First-principles data

r2SCAN meta-GGA predicts that triclinic Sr<sub>10</sub>Mg<sub>5</sub>W<sub>4</sub>MoO<sub>30</sub> (space group #2) has an energy above hull of 0.0 meV/atom, a cohesive energy of 5.98 eV/atom, a density of 6.21 g/cm³ and a formation energy with spin-orbit coupling of -2.990 eV/atom. r2SCAN meta-GGA predicts that Fe2NiIr5 (space group I4/mmm) (remark: metallic, and in good metals electrons carry most of the heat) has a bulk over shear modulus of 1.87, a longitudinal sound speed of 5.32 km/s, a transverse sound speed of 2.97 km/s, a mean sound speed of 3.31 km/s, a Debye temperature of 415 K and a minimum lattice thermal conductivity of 1.1 W/(m K). r²SCAN+rVV10 predicts that tetragonal Cs<sub>4</sub>KCuO<sub>2</sub>S (space group #123) has an electron mass (in the ab plane) of 0.93 m_e and an electron mass (along c) of 0.49 m_e. r2SCAN meta-GGA predicts that Ba2CeCu2S5 (space group C2/m, monoclinic) has a volume of 23.5 Å³ per atom. r2SCAN meta-GGA gives tetragonal SrGa<sub>4</sub>Sn<sub>4</sub> (space group #137) an electrons per atom (filled shells, Ga 4s) of 1.2, a band centre from the Fermi level (filled shells, Ga 4s) of -6.06 eV, an electrons per atom (filled shells, Ga 4p) of 2.1, a band centre from the Fermi level (filled shells, Ga 4p) of -3.82 eV, an electrons per atom (filled shells, Sn 5s) of 1.6 and a band centre from the Fermi level (filled shells, Sn 5s) of -6.56 eV. r2SCAN meta-GGA predicts that Zr6InBi (space group Amm2) has a states at the Fermi level per eV per atom of its element (Zr 4d) of 0.77, a states at the Fermi level per eV per atom of its element (In 5s) of 0.018, a states at the Fermi level per eV per atom of its element (In 5p) of 0.34, a states at the Fermi level per eV per atom of its element (Bi 6s) of 0.015 and a states at the Fermi level per eV per atom of its element (Bi 6p) of 0.086. r2SCAN meta-GGA gives trigonal Sr<sub>3</sub>MgTa<sub>2</sub>O<sub>9</sub> (space group #164) an electron mass (in the ab plane) of 0.71 m_e and an electron mass (along c) of 1.0 m_e. r2SCAN meta-GGA predicts that trigonal Hf<sub>3</sub>VIn<sub>2</sub>C<sub>2</sub> (space group #156) has a nearest neighbours (V–C) of 2.12 Å, a nearest neighbours (Hf–C) of 2.24 Å, a nearest neighbours (V–In) of 2.96 Å and a nearest neighbours (Hf–In) of 3.13 Å. r2SCAN meta-GGA predicts that IrPdSb (space group P21/m) has a quadrupole coupling size (Sb) of 196 MHz and a highest NQR line (Sb) of 58.6 MHz. r2SCAN meta-GGA gives tetragonal Mg<sub>4</sub>AuGa (space group #123) a nearest neighbours (Mg–Au) of 2.77 Å and a nearest neighbours (Mg–Ga) of 2.78 Å. r2SCAN meta-GGA gives rhombohedral Li<sub>2</sub>ReO<sub>3</sub> (space group #167) a gap slope with pressure of -9.2 meV/GPa, a calculated gap slope with log volume of 1.58 eV, a calculated least direct gap slope with log volume of 1.64 eV, a log moment slope with log volume of 0.41 and a hydrostatic bulk modulus of 172 GPa. r2SCAN meta-GGA predicts that trigonal Ba<sub>3</sub>Pt<sub>4</sub>In<sub>2</sub>Ga<sub>2</sub> (space group #164) has an interband ε2 (3 eV) of 8.4 and an interband ε2 (5 eV) of 4.4.